DFT results

At the RPBE//r²SCAN+rVV10 level, the reaction C6H17N2Si* → CH2* + C5H15N2Si* at a full inhibitor layer of bis(dimethylamino)dimethylsilane (bound by SiMe2(NMe2)2 → SiC6H17N2* + ½ H2; 2.0 per nm²) on pristine Mo(110) (in-plane cell area 1.54 nm²) (remark: r2SCAN+rVV10 missed its lab check on layers' densities and losses) shows an activation barrier of 0.25 eV.
According to transition-state theory on rev-vdW-DF2//r²SCAN+rVV10, the reaction [C4H9S]* + Ru(EtCp)(dmpd) → dmpd* + [C4H9S]Ru(EtCp) (Ru(EtCp)(dmpd) = (2,4-dimethylpentadienyl)(ethylcyclopentadienyl)ruthenium) at a full inhibitor layer of butanethiol (bound by BuSH → C4H9S* + ½ H2; 6.1 per nm²), less one molecule per cell, on pristine Cu(111) (surface cell area 1.48 nm², p = 10 Pa) (remark: not checked against measurements; an inhibitor lifts off the surface, over an unknown barrier; from a constrained structure, not a true saddle; its electronic state is in doubt; with estimated vibrations) has a log10 of the rate constant from the adsorbed state in s⁻¹ at 250 °C of -34.1.
According to transition-state theory on rev-vdW-DF2//r²SCAN+rVV10, the reaction O-H* + Hf(NEtMe)4 → O-Hf(NEtMe)3* + HNEtMe (Hf(NEtMe)4 = tetrakis(ethylmethylamido)hafnium) on hydroxylated (0001) surface of wurtzite ZnO with 5.6 bridging OH groups per nm² (surface cell area 1.08 nm², p = 10 Pa) (remark: this method missed its lab check on sticking probabilities; crowded by its periodic images; includes a rearrangement of the surface; other bonds change too; the polar slab has an unscreened field; with estimated vibrations) has an Arrhenius Ea of the reaction from the adsorbed state at 250 °C of 0.43 eV and a log10 of the rate constant from the adsorbed state in s⁻¹ at 250 °C of 10.2.
At the r²SCAN+rVV10 level, the reaction RuO4 → RuO3* + O* at a full inhibitor layer of benzenethiol (bound by PhSH → C6H5S* + ½ H2; 1.9 per nm²), less one molecule per cell, on pristine Ru(0001) (in-plane cell area 1.57 nm²) (remark: not checked against measurements) shows a reaction energy to the adsorbed products, relative to the separated reactants of -5.54 eV.